First-principles data

formula, symmetry, system, method, remark, result
rubidium yttrium fluoride (RbY₃F₁₀), #225, at a temperature of 600 K, r2SCAN meta-GGA, -, median free path of the heat carriers 18 nm; median heat-carrier speed 2.7 km/s; thermal-conductivity-weighted median phonon lifetime 4.6 ps
cesium zirconate (Cs₂ZrO₃), #63, electrons as charge carriers, HSE06 + spin-orbit coupling, -, peak thermoelectric power factor per relaxation time at 300 K 8.2 ×10¹⁰ W/(m K² s); peak thermoelectric power factor per relaxation time at 600 K 23 ×10¹⁰ W/(m K² s); peak thermoelectric power factor per relaxation time at 900 K 35 ×10¹⁰ W/(m K² s)
alpha-thorium tetrachloride, -, -, r2SCAN+rVV10, -, average on-site force constant of Th 197 N/m; average on-site force constant of Cl 76 N/m
thallium manganese chloride (Tl₂Mn₃Cl₈), #12, at a temperature of 300 K, r2SCAN+U+rVV10, -, phonon frequency below which 50% of the heat is carried 23 cm^-1; phonon frequency below which 90% of the heat is carried 102 cm^-1
Mg-Ir compound Mg₃Ir, #185, -, PBEsol + spin-orbit coupling, -, intraband plasma frequency Ω_p 4.1 eV; Fermi-surface rms of the electron group velocity 0.56 ×10⁶ m/s; electron–phonon coupling-weighted log-average phonon energy ħω_log 13 meV; α²F(ω)/ω-weighted RMS phonon energy 20 meV; electron-phonon coupling constant λ times mean square phonon energy 90 meV²; phonon energy at 50% of the integrated e-ph coupling strength λ 11 meV
strontium indium phosphide (Sr₃InP₃), #62, -, r2SCAN and r2SCAN+rVV10, -, static dielectric constant ε_0 15.9
rubidium copper tantalum sulfide (Rb₂CuTaS₄), #70, -, r2SCAN+rVV10 and r2SCAN, -, ν of the strongest IR band 409 cm^-1; highest infrared intensity among the vibrational modes 464 km/mol; total integrated IR intensity 1100 km/mol; highest polar longitudinal optical phonon frequency 435 cm^-1
BaZnO2, P3121, holes, HSE06 + spin-orbit coupling, -, Seebeck coefficient at 300 K and a carrier concentration of 1e+18 cm⁻³ 709 μV K⁻¹; Seebeck coefficient at 300 K and a carrier concentration of 1e+19 cm⁻³ 511 μV K⁻¹; Seebeck coefficient at 300 K and a carrier concentration of 1e+20 cm⁻³ 318 μV K⁻¹; Seebeck coefficient at 300 K and a carrier concentration of 1e+21 cm⁻³ 152 μV K⁻¹
magnesium ruthenium oxide (Mg₂RuO₄), #91, -, r2SCAN and PBEsol+U, -, static dielectric constant ε_0 26.1
magnesium iron palladium oxide (MgFe₂PdO₆), #146, -, r2SCAN+U and HSE06, -, "maximum TSM electromechanical coupling k² 0.6 %; maximum effective transverse piezoelectric coefficient e_31,f 0.43 C/m²; energy harvesting figure of merit in the optimum orientation 1.3 GPa"
cesium thallium bismuth fluoride (Cs₂TlBiF₆), #225, -, r2SCAN meta-GGA, has imaginary modes; without LO-TO splitting, highest-frequency Γ mode without LO–TO splitting 457 cm^-1
BaNbO3, P63/mmc, -, HSE06 + spin-orbit coupling, -, intrinsic carrier concentration at 600 K 4.1e+16 per cm³; intrinsic carrier concentration at 900 K 1.2e+18 per cm³